Calculated properties

silyl-transfer reaction SiH3N(CH3)2 + SiH2Cl2 → CH3N(CH3)SiH2SiHCl2 + H2 in the gas phase / ωB97X-D3(BJ) / entropy of the singlet transition state relative to the separated reactants at 298 K and 1 bar -173.3 J/(mol K) / zero-point energy of the singlet transition state relative to the separated reactants 0.0 kJ/mol
bimolecular gas-phase exchange AlF3 + SiCl4 → AlClF2 + SiCl3F / ωB97X-D3(BJ) / entropy of the singlet transition state relative to the separated reactants at 298 K and 1 bar -157.6 J/(mol K) / zero-point energy of the singlet transition state relative to the separated reactants 3.2 kJ/mol
the gas-phase ligand exchange TiBr4 + SiH2Cl2 → TiBr3Cl + SiH2BrCl / ωB97X-D3(BJ) / entropy of the singlet transition state relative to the separated reactants at 298 K and 1 bar -164.6 J/(mol K) / zero-point energy of the singlet transition state relative to the separated reactants 2.6 kJ/mol
bimolecular gas-phase exchange HfCl4 + SiH(CH3)3 → HfHCl3 + SiCl(CH3)3 / ωB97X-D3(BJ) / entropy of the singlet transition state relative to the separated reactants at 298 K and 1 bar -163.6 J/(mol K) / zero-point energy of the singlet transition state relative to the separated reactants 3.9 kJ/mol
gas-phase reaction Ti(CH3)Cl3 + HCl → TiCl4 + CH4 / ωB97X-D3(BJ) / entropy of the singlet transition state relative to the separated reactants at 298 K and 1 bar -148.6 J/(mol K) / zero-point energy of the singlet transition state relative to the separated reactants 3.0 kJ/mol
gas-phase reaction Hf(CH3)2Cp2 + C6H5OH → Hf(OC6H5)(CH3)2Cp + CpH, second reactant: a molecular model of a phenolic hydroxyl; surface modeled: an oxidised carbon mask, or a resist / ωB97X-D3(BJ) / entropy of the singlet transition state relative to the separated reactants at 298 K and 1 bar -184.0 J/(mol K) / zero-point energy of the singlet transition state relative to the separated reactants -13.7 kJ/mol
the gas-phase protolysis Rh(CH2CHCHCH2)Cp + N2H4 → Rh(CH2CHCHCH2)(NH2NH) + CpH / ωB97X-D3(BJ) / entropy of the singlet transition state relative to the separated reactants at 298 K and 1 bar -181.0 J/(mol K) / zero-point energy of the singlet transition state relative to the separated reactants -9.1 kJ/mol
bimolecular gas-phase exchange AlH(CH3)2 + SiH2Cl2 → AlH2(CH3) + SiHCl2CH3 / ωB97X-D3(BJ) / entropy of the singlet transition state relative to the separated reactants at 298 K and 1 bar -190.0 J/(mol K) / zero-point energy of the singlet transition state relative to the separated reactants 12.3 kJ/mol
ligand exchange between TiBr4 and SiH3N(CH3)2 to give Ti(N(CH3)2)Br3 and SiH3Br in the gas phase / ωB97X-D3(BJ) / entropy of the singlet transition state relative to the separated reactants at 298 K and 1 bar -191.9 J/(mol K) / zero-point energy of the singlet transition state relative to the separated reactants 7.0 kJ/mol
the gas-phase abstraction SiHCl3 + O → SiCl3 + OH / ωB97X-D3(BJ) / ΔS_act at 298 K and 1 bar (triplet PES, separated reactants as reference) -100.5 J/(mol K) / change in zero-point energy on going from the free reactants to the triplet transition state -10.6 kJ/mol
bimolecular oxidative-addition reaction between CuCl(g) and CH4(g) producing CuH(CH3)Cl(g) / ωB97X-D3(BJ) / ΔS_act at 298 K and 1 bar (triplet PES, separated reactants as reference) -81.4 J/(mol K) / change in zero-point energy on going from the free reactants to the triplet transition state -17.6 kJ/mol
bimolecular gas-phase exchange SiH2Cl2 + Zn(C2H5)2 → SiHCl2CH2CH3 + ZnH(C2H5) / ωB97X-D3(BJ) / entropy of the singlet transition state relative to the separated reactants at 298 K and 1 bar -187.5 J/(mol K) / zero-point energy of the singlet transition state relative to the separated reactants 3.9 kJ/mol
MoO2F + HF abstraction channel of the gas-phase H + MoO2F2 reaction / ωB97X-D3(BJ) / doublet TS entropy relative to isolated reactants (T = 298 K, p = 1 bar) -92.9 J/(mol K) / zero-point energy correction to the activation enthalpy from separated reactants (doublet pathway) 9.5 kJ/mol
bimolecular gas-phase exchange TaF5 + SiH2Cl2 → TaClF4 + SiH2ClF / ωB97X-D3(BJ) / entropy of the singlet transition state relative to the separated reactants at 298 K and 1 bar -168.1 J/(mol K) / zero-point energy of the singlet transition state relative to the separated reactants 3.8 kJ/mol
gas-phase protolysis Pt(CH3)2(cod) + N2H4 → Pt(NH2NH)(CH3)(cod) + CH4, cod: 1,5-cyclooctadiene / ωB97X-D3(BJ) / entropy of the singlet transition state relative to the separated reactants at 298 K and 1 bar -177.4 J/(mol K) / zero-point energy of the singlet transition state relative to the separated reactants -7.9 kJ/mol
the gas-phase abstraction RuCl4 + H → RuCl3 + HCl / ωB97X-D3(BJ) (remark: a ground state's spin is unsure) / activation entropy at 298 K and 1 bar (from separated reactants, quartet path) -84.8 J/(mol K) / zero-point contribution to the activation enthalpy (from separated reactants, quartet path) 14.7 kJ/mol
gas-phase addition of SiH4 to VOCl3 to form V(SiH3)(OH)Cl3 / ωB97X-D3(BJ) / entropy of the singlet transition state relative to the separated reactants at 298 K and 1 bar -146.9 J/(mol K) / zero-point energy of the singlet transition state relative to the separated reactants 1.5 kJ/mol
the gas-phase ligand exchange NbI5 + Si2H6 → NbHI4 + SiH3SiH2I / ωB97X-D3(BJ) / entropy of the singlet transition state relative to the separated reactants at 298 K and 1 bar -171.6 J/(mol K) / zero-point energy of the singlet transition state relative to the separated reactants 4.8 kJ/mol
bimolecular oxidative-addition reaction between Mo(CO)5(g) and HCl(g) producing MoHCl(CO)5(g) / ωB97X-D3(BJ) / entropy of the singlet transition state relative to the separated reactants at 298 K and 1 bar -131.6 J/(mol K) / zero-point energy of the singlet transition state relative to the separated reactants -1.5 kJ/mol
the gas-phase protolysis Ir(CH2CHCH2)(CO)3 + HCl → IrCl(CO)3 + CH3CHCH2 / ωB97X-D3(BJ) / entropy of the singlet transition state relative to the separated reactants at 298 K and 1 bar -139.6 J/(mol K) / zero-point energy of the singlet transition state relative to the separated reactants -2.1 kJ/mol
gas-phase reaction Ru(C2H5)Cp(CO)2 + cyclo[NHSiH2NHSiH2] → Ru(cyclo[NSiH2NHSiH2])Cp(CO)2 + C2H6, second reactant: a molecular model of a silazane ring of two Si; surface modeled: silicon nitride / ωB97X-D3(BJ) (remark: a structure keeps a stray imaginary mode) / entropy of the singlet transition state relative to the separated reactants at 298 K and 1 bar -169.2 J/(mol K) / zero-point energy of the singlet transition state relative to the separated reactants -13.0 kJ/mol
the gas-phase addition WO2Cl2 + Si2H6 → W(SiH3O)2Cl2 / ωB97X-D3(BJ) (remark: spin-contaminated) / entropy of the singlet transition state relative to the separated reactants at 298 K and 1 bar -163.4 J/(mol K) / zero-point energy of the singlet transition state relative to the separated reactants 2.6 kJ/mol
the gas-phase ligand exchange Rh(acac)(cod) + Si2H6 → RhH(cod) + CH3C(O)CHC(CH3)OSiH2SiH3, acac: acetylacetonate, cod: 1,5-cyclooctadiene / ωB97X-D3(BJ) / entropy of the singlet transition state relative to the separated reactants at 298 K and 1 bar -166.2 J/(mol K) / zero-point energy of the singlet transition state relative to the separated reactants 5.2 kJ/mol
gas-phase reaction CH3C(O)OH + cyclo[NHSiH2NHSiH2] → CH3C(O)OSiH2NHSiH2NH2, second reactant: a molecular model of a silazane ring of two Si; surface modeled: silicon nitride / ωB97X-D3(BJ) (remark: a structure keeps a stray imaginary mode) / entropy of the singlet transition state relative to the separated reactants at 298 K and 1 bar -175.8 J/(mol K) / zero-point energy of the singlet transition state relative to the separated reactants -1.7 kJ/mol